DFT results

monoclinic In2Ga2SSe3 (Cm, No. 8)
functional: PBE+D3
formation enthalpy: -0.61 eV atom⁻¹